DFT results

## MgIr₂Ga₂ in P4/mbm, external pressure of 6 GPa
OFR2 results
cell volume per atom: 14.5 Å³ per atom